DFT results

When AuIn2SnBi (P3m1) is calculated with SevenNet-l3i5 (machine-learned potential), the cell volume per atom is 28 Å³/atom.

We ran r2SCAN meta-GGA on Mg2CdHgTe4 (I-4) and found that its E_form is -0.7 eV/atom.

When Cs4RbCuSb2 (R-3m) is calculated with r2SCAN meta-GGA, the E_form is -0.5 eV/atom.

When a (100) film of Ir3Ni (about 8 Å thick, with Pt for the outermost Ir) is calculated with HSE06 hybrid DFT, the net magnetization is 0.4 μB/atom.

When Ca2CdSbBi (Cmc2_1) is calculated with HSE06 hybrid DFT, the electron band mass is 0.28 m_0.

We ran DFT (PBEsol) on neutral antisite Co on the Si sublattice in Co6BSi2 (P-62m) (simulation box of 27 atoms) and found that its electronic DOS in a window of about ±0.4 eV centered on the Fermi energy is 1.100 states/eV per atom, its near-EF spin polarization is -40.06 %, its net spin magnetic moment per cell is 16.15 μ_B and its highest spin moment of any atom is 1.370 μ_B.

When CoV(1 1 0) (Pm-3m) (d_slab = 6.1 Å) is calculated with DFT (PBEsol), the work function φ is 4.5 eV.

When MgPrGa (P-62m) is calculated with HSE12, the net magnetization is 0.7 μB/atom.

When a neutral Pd monovacancy in Pd2ZnIn (Fm-3m) (simulation box of 32 atoms) is calculated with HSE06 hybrid DFT, the electronic DOS in a window of about ±0.4 eV centered on the Fermi energy is 0.259 states/eV per atom.

When a neutral N vacancy (site 3 of 8) in Ta2W5MoN8 (P1) (32-atom cell) is calculated with DFT (PBEsol), the electronic DOS in a window of about ±0.4 eV centered on the Fermi energy is 0.378 states/eV per atom.

We ran HSE12s on neutral antisite In on the Ga sublattice in In2GaN3 (P31m) (simulation box of 36 atoms) and found that its computed maximum bandgap in the neighbourhood of the Fermi energy is 1.330 eV and its computed energy gap between occupied and unoccupied states is 1.330 eV.

We ran HSE06 hybrid DFT on Cs4CrS4 (I-42m) and found that its computed energy gap is 2.3 eV.

When a neutral Mo vacancy (site 3 of 3) in WMo3S3Te5 (Pm) (24-atom cell) is calculated with r2SCAN+rVV10, the computed maximum bandgap in the neighbourhood of the Fermi energy is 0.322 eV and the computed energy gap between occupied and unoccupied states is 0.322 eV.

We ran r2SCAN+rVV10 on a 2D form of ZrTi2Sn2Se10 and found that its conduction band minimum below the vacuum level is 5.5 eV.

We ran DFT (PBEsol) on H2V2O5(1 0 0) (C2/m) (d_slab = 6.0 Å) and found that its surface energy σ is 0.5 J/m^2.

When Mn2TiS4(0 1 0) (Cm) (d_slab = 4.8 Å) is calculated with DFT-LDA, the work function φ is 5.4 eV.